DFT results

Within GGA-PBEsol, the (112̄0) facet of trigonal Au1 In1 Sb2 in P3m1 (6.4 Å thin film) is found to have an E_vac − E_CBM of 4.56 eV. The (110) facet of thortveitite (Sc₂Si₂O₇) (5.1 Å thin film) was studied in GGA-PBE, where its E_vac − E_CBM equals 3.28 eV. A sheet of Bi2SSeTe in R3m (1 layer) was studied in r²SCAN (remark: doubtful), where its E_vac − E_CBM equals 4.92 eV. A thin film exposing the (100) face of Ge1 N2 O1 Si1 (around 10 Å in thickness, indices relative to the ordered structure's axes, outermost N exchanged for Sb) was studied in GGA-PBEsol, where its E_vac − E_CBM equals 3.45 eV. Within rev-vdW-DF2, a nanosheet of monoclinic Hf2 Se6 Zr1 in C2/m (1-layer slab) is found to have an E_vac − E_CBM of 5.27 eV. The (110) facet of zinc-blende Sn₀.₅Ge₀.₅ (H-capped slab of thickness 4.4 Å) was studied in RPBE, where its E_vac − E_CBM equals 3.21 eV. A thin film exposing the (0001) face of Mg1 O3 Sn1 (thickness t ≈ 10 Å) was studied in GGA-PBE, where its E_vac − E_CBM equals 3.22 eV. Within r2SCAN+D3(BJ), a nanosheet of rhombohedral Ga1 S1 in R3m (1-layer slab) is found to have an E_vac − E_CBM of 3.69 eV. Within LDA, a nanosheet of Al8 S3 Se1 Te4 (remark: doubtful) is found to have an E_vac − E_CBM of 4.15 eV. In experiments on B1 N1 (cubic, F-43m), the electron affinity is -0.3 eV. Within LDA, a nanosheet of hexagonal B1 N1 in P6̄m2 (N = 2 layers) (remark: doubtful) is found to have an E_vac − E_CBM of 1.84 eV. A sheet of Hf2ZrS6 was studied in r²SCAN, where its E_vac − E_CBM equals 5.16 eV. Within LDA, a (010) film of KO3Cl (about 11 Å thick, with S for the outermost O) is found to have an E_vac − E_CBM of 3.00 eV. Within GGA-PBEsol, the (110) facet of thortveitite-type Cd₂As₂O₇ (16.4 Å thin film) is found to have an E_vac − E_CBM of 5.43 eV. The (100) facet of monoclinic As2 In3 P1 in C2 (12.6 Å thin film) was studied in SCAN, where its E_vac − E_CBM equals 4.08 eV. Within GGA-PBEsol, the (110) facet of zinc-blende Si₀.₅Ge₀.₅ (H-capped slab of thickness 7.9 Å) is found to have an E_vac − E_CBM of 3.41 eV. A nanosheet of monoclinic Bi1 Sb3 Se3 Te3 in Pm (N = 3 layers) was studied in PBE+D3(BJ) (remark: doubtful), where its E_vac − E_CBM equals 4.28 eV. A sheet of SbScSeTe2 in R3m (1 layer) was studied in PBE+D3(BJ) (remark: doubtful), where its E_vac − E_CBM equals 3.40 eV. The (10-11) surface of hexagonal diamond Si in P63/mmc (10.3 Å film, hydrogen-capped) was studied in r²SCAN, where its E_vac − E_CBM equals 3.71 eV. Within optB86b-vdW, a nanosheet of monoclinic Bi1 Sb1 Te3 in C2/m (N = 2 layers) is found to have an E_vac − E_CBM of 4.51 eV. In experiments on ZnSnP2 (chalcopyrite, I-42d), the electron affinity is 4.25 eV. The (110) facet of chalcopyrite ZnSnP₂ (7.9 Å thin film) was studied in GGA-PBE, where its E_vac − E_CBM equals 4.42 eV. Within HSE06@PBE, the (100) surface of HfZrO4 in P21 (15.1 Å film) is found to have an E_vac − E_CBM of 2.97 eV. When AlN (P63mc) is measured, the electron affinity is 1.9 eV. The (110) facet of zinc-blende AlN (9.3 Å thin film) was studied in GGA-PBEsol, where its E_vac − E_CBM equals 3.11 eV. The (001) facet of monoclinic Al4 Ge1 O8 in C2/m (22.9 Å thin film) was studied in GGA-PBE, where its E_vac − E_CBM equals 4.63 eV. Within HSE06@PBE, a nanosheet of orthorhombic ordered W₀.₅Mo₀.₅S₂ in Pmma (1-layer slab) is found to have an E_vac − E_CBM of 3.62 eV.